Simulation summary

Formula  Space group  Case  Theory  Result
ordered Mg0.2Cd0.8S  I-4, No. 82  sodium atom occupying a cadmium lattice site (Na_Cd)  r2SCAN+rVV10, against HSE06's band edges  defect's acceptor level, above the valence-band top 0.55 eV; defect's deepest level, from the nearer band edge 0.55 eV
FeTi2P3O12  R-3c, No. 167  -  r2SCAN+U with the gap of HSE06, with independent particles  film's extinction coefficient k at 248 nm 0.61; film's refractive index n at 248 nm 2.08
NiLaGe2  Cmcm, No. 63  -  DFT (r2SCAN)  resistivity times mean free path 16.0 10⁻¹⁶ Ω m²; resistivity times mean free path, along the best axis 13.0 10⁻¹⁶ Ω m²; resistivity times mean free path, along the worst axis 25.3 10⁻¹⁶ Ω m²; spin polarisation of the current, negative for the minority spin 0.00 %
scheelite-type VYO4  I41/a, No. 88  -  DD-RSH-CAM with spin-orbit coupling  computed excess of the least direct gap over the band gap by DD-RSH-CAM 0.00 eV
Bi3AsTe2  C2/c, No. 15  -  r2SCAN+rVV10  bulk modulus 50 GPa
Pm2S3  R-3c  -  DFT (r2SCAN)  density 4.63 g/cm³; energy above competing phases 57 meV/atom
CsK(ClO4)2  R-3m  -  r2SCANh  electronic permittivity 2.15; lowest optical vibration at Γ 32 cm⁻¹; highest vibration at Γ, with the longitudinal shift 1206 cm⁻¹
Al3Y4Li  Im-3m, No. 229  -  DFT (r2SCAN)  width of the hyperbolic range of photon energy 0.00 eV; chroma C* 4; lightness L* 78; redness a* 3; yellowness b* -1; least plasma energy over polarisations 3.64 eV